Calculated properties

With RPBE + transition-state theory with r²SCAN vibrations, we obtain for the Ir vacancy on Si-terminated MnP-type IrSi(011) (ideal cut, lowest-energy termination) (remark: the same calculation in r2SCAN missed its lab check on pure metals' adatoms; the perfect crystal would probably distort at 0 K; a lower path may exist; the crystal distorts easily, so it may depend on the cell; may not be converged with the cell's size) a log10 of the mass-transfer surface diffusivity δ$_{s}$·D$_{s}$ in cm^3/s along [100] at 100 °C, stoichiometric composition of -53.2, a log10 of the mass-transfer surface diffusivity δ$_{s}$·D$_{s}$ in cm^3/s along [100] at 300 °C, stoichiometric composition of -37.4 and a log10 of the mass-transfer surface diffusivity δ$_{s}$·D$_{s}$ in cm^3/s along [100] at 400 °C, stoichiometric composition of -33.0. With PBEsol + transition-state theory with r²SCAN vibrations, we obtain for the Ni adatom on Si-terminated fluorite NiSi2(311) (without reconstruction, thermodynamically most stable termination) (remark: the same calculation in r2SCAN missed its lab check on pure metals' adatoms; its lowest form is Ni on Si's site plus Si adatom; which defect holds an off-stoichiometry is unsure; a lower path may exist; a lower form of the defect may exist; this ideal face wouldn't be stable in equilibrium) a log10 of the mass-transfer surface diffusivity δ$_{s}$·D$_{s}$ in cm^3/s along [0$\bar{1}$1] at 100 °C, stoichiometric composition of -30.2, a log10 of the mass-transfer surface diffusivity δ$_{s}$·D$_{s}$ in cm^3/s along [0$\bar{1}$1] at 300 °C, stoichiometric composition of -23.4 and a log10 of the mass-transfer surface diffusivity δ$_{s}$·D$_{s}$ in cm^3/s along [0$\bar{1}$1] at 400 °C, stoichiometric composition of -21.5.